r2SCAN run on ZnBe2N2 [P-3m1] finished: ΔHf = -0.73 eV/atom
r2SCAN run on B-Nb2O5 [C2/c], (100) surface finished: surface energy = 0.94 J/m2
r2SCAN run on NaZr4Al3C5Bi2 [P-6m2] finished: density = 6.65 g/cm3, energy relative to competing phases = 55 meV/atom, cohesion energy = 5.75 eV/atom, electronic density of states at the Fermi level N(EF) = 0.31 per eV per atom
r2SCAN run on PbSn2O4 [P42/mbc] finished: hydrogenic donor binding energy = 19.2 meV, donor Bohr radius = 23.3 Å, ε_static (point-charge screening) = 16.1
PBEsol run on Sc2BeAs [Pmmn] finished: calculated VBM–CBM gap = 0.00 eV
r2SCAN run on Hf4Ta5Si6N18 [C2/m] finished: density = 9.38 g/cm3, energy relative to competing phases = 152 meV/atom, cohesion energy = 6.76 eV/atom, electronic density of states at the Fermi level N(EF) = 0.11 per eV per atom
PBEsol run on Ca2Th3Ge3 [P63/mcm] finished: cell volume per atom = 26.0 A^3/atom
r2SCAN run on Sc5As3Se2 [P-3m1] finished: cell volume per atom = 20.6 A^3/atom
r2SCAN run on Y2Te2Se [R-3m] finished: density = 5.13 g/cm3, energy relative to competing phases = 104 meV/atom, cohesion energy = 4.82 eV/atom
HSE06 run on germanium dioxide (GeO2) [Cm] finished: calculated VBM–CBM gap = 3.05 eV; vs experimental value: GeO2 (amorphous): optical gap 5.6 eV (absorption edge, fused glass)
r2SCAN run on K5V2O6(O2)3 [P1] (remark: the magnetic order is undecided) finished: highest magnetic moment on any atom = 0.33 μB, magnetization = 0.11 T, energy by which FM order is favored over the best competing order = 0.0 meV per magnetic atom
r2SCAN+rVV10 run on AgW13Te4Se22 [R3] finished: density = 8.54 g/cm3, energy relative to competing phases = 82 meV/atom, cohesion energy = 4.99 eV/atom, electronic density of states at the Fermi level N(EF) = 0.22 per eV per atom
r2SCAN run on Cu3Be8Si [P3m1] finished: ΔHf = -0.01 eV/atom
r2SCAN+rVV10 run on clinopyroxene calcium magnesium metasilicate finished: ΔHf = -3.25 eV/atom; vs experimental value: formation enthalpy -3200.5 kJ/mol (diopside, 298 K)
G0W0 from r2SCAN (with r2SCAN's spin-orbit coupling added) run on gallium arsenate (GaAsO4) [Imma] finished: calculated minimum direct band gap (G0W0+SOC) = 4.47 eV, calculated difference between the direct and fundamental band gaps (G0W0+SOC) = 0.05 eV
r2SCAN+U run on NiGeTeO6 [P-31c] finished: bulk modulus = 160 GPa
r2SCAN+rVV10 run on Bi2SiO4(SO4) [I-4] finished: ΔHf = -1.83 eV/atom
r2SCAN run on LiMnSe2 [P-3m1] (remark: the magnetic order is undecided) finished: highest magnetic moment on any atom = 3.97 μB, magnetization = 0.61 T, absolute value of the spin polarization at EF = 100 %, energy by which FM order is favored over the best competing order = 0.0 meV per magnetic atom
r2SCAN run on Cu11O3 [Cmme] finished: shear modulus G = 12 GPa, Young's modulus = 35 GPa
r2SCAN+rVV10, with faces that a learned potential relaxed and DFT didn't run on Mg3Sn2B4 [P-3m1] finished: formation energy of a 5 nm nanoparticle from MLIP-relaxed slabs (no DFT relaxation) = 0.025 eV/atom
HSE06 run on ScAlSeS2 [Cmc21] finished: calculated VBM–CBM gap = 2.65 eV
r2SCAN run on Ba2GaTaO6 [Fm-3m], (311) face finished: surface energy = 1.18 J/m2
r2SCAN+rVV10 run on Be2TeSe [Pca21] finished: total magnetic moment per atom = 0.00 Bohr magnetons per atom
r2SCAN run on Zr3Ga [Pmma], (118) face finished: work function Φ = 4.04 eV
HSEsol run on Cu16Zn8InSn7Te7Se24Cl [Cm] finished: ΔHf = -0.48 eV/atom
r2SCAN+U+rVV10 run on Li2CoO2 [P-3m1] finished: total magnetic moment per atom = 0.00 Bohr magnetons per atom
HSE06 run on La4Nd2O9 [C2/m] (remark: 4f levels left out) finished: calculated minimum direct band gap = 5.43 eV
r2SCAN run on Ti4GaGe [P-6m2], O at an interstitial site (O_i) finished: O–host binding energy for a single guest atom = 3.56 eV, ΔV_rel(O_i) = 8.1 Å^3, change in total magnetic moment of the cell on adding one O atom = -3.35 μB
r2SCAN run on SmCoGe2 [Immm], (001) face, spin-paired calculation finished: work function Φ = 2.65 eV
r2SCAN run on Mg3SbN [Pm-3m], (100) face finished: surface energy = 1.03 J/m2
HSE06 run on Ca2NiCuAs2 [P-6m2] finished: ΔHf = -0.89 eV/atom
r2SCAN run on lead hafnate (PbHfO3) [Pbam], neutral O vacancy (V_O) finished: total magnetic moment change ΔM upon vacancy formation = 0.00 μB